Crystal & Method & Remark & Reaction energy (each species adsorbed separately) [eV] \\
\hline
reaction Ti(N(CH3)2)(Cp)* → Ti(Cp)* + N(CH3)2* on Si-terminated C54-TiSi2(111) & r²SCAN+rVV10//rev-vdW-DF2 & this method puts whole depositions too far uphill & -0.52 \\